{"compound": "cubic Ba2NiTcO6", "space_group": "Fm-3m, no. 225", "system": "ion: Ba, by: vacancy, directions: 1", "method": "a learned potential (on structures that it relaxed and DFT didn't)", "MLIP energy barrier for barium migration via the vacancy mechanism [eV]": 3.81}